Within r²SCAN+U, a triclinic BiMnO5As(001) slab (P-1, no. 2) (terminated by O over As) is found to have a displacement of surface oxygen atoms away from the middle of the slab of -0.43 Å.
a tetragonal Sc5Sb4Te(100) slab (I4/m, no. 87) (terminated by ScSb over ScSb and ScTe) was studied in r²SCAN+rVV10, where its displacement of surface scandium atoms away from the middle of the slab equals -0.14 Å and its displacement of surface antimony atoms away from the middle of the slab equals 0.16 Å.